orthorhombic HfSnO₄ (Pmn2₁, no. 31)
functional: r2SCAN meta-GGA
ε_elec from r2SCAN: 4.21

monoclinic CdZnInSbTe₂ (Cc, no. 9)
functional: r2SCAN meta-GGA
ε_elec from r2SCAN: 9.25

rhombohedral PbZrMoO₆ (R3m, no. 160)
functional: r2SCAN meta-GGA
ε_elec from r2SCAN: 5.44

orthorhombic Cs₄OF₂ (Cmmm, no. 65)
functional: r2SCAN meta-GGA
ε_elec from r2SCAN: 3.13

defect chalcopyrite HgGa₂S₄
functional: r2SCAN meta-GGA
ε_elec from r2SCAN: 6.13

monoclinic BiAsO₃ (P2₁/c, no. 14)
functional: r2SCAN meta-GGA
ε_elec from r2SCAN: 5.05

Ag4CuI5 (P-1)
functional: r2SCAN meta-GGA
ε_elec from r2SCAN: 4.92

rhombohedral PbTiO₃ (R3m, no. 160)
functional: r2SCAN meta-GGA
ε_elec from r2SCAN: 6.60
experimental value: PbTiO3 (P4mm): electronic permittivity 6.25

rhombohedral Ge₂TeI₂ (R3̄m, no. 166)
functional: r2SCAN meta-GGA
ε_elec from r2SCAN: 13.57

rhombohedral MgTiF₆ (R3̄, no. 148)
functional: r2SCAN meta-GGA
ε_elec from r2SCAN: 2.22

MoBS3 (P-3m1)
functional: r2SCAN meta-GGA
ε_elec from r2SCAN: 9.59

tetragonal BeSiN₂ (P4̄m2, no. 115)
functional: r2SCAN meta-GGA
ε_elec from r2SCAN: 4.28